Calculated properties

formula & space group & method & absorption cross section per unit volume of a small sphere in water from 400 to 700 nm [μm²/μm³] & absorption cross section per unit volume of a small sphere in water from 700 to 1350 nm [μm²/μm³] \\
\hline
CaLaNiPd & Amm2 & r2SCAN & 18 & 6.3 \\
CuGe4Pt2 & R-3m & r2SCAN & 15 & 3.7 \\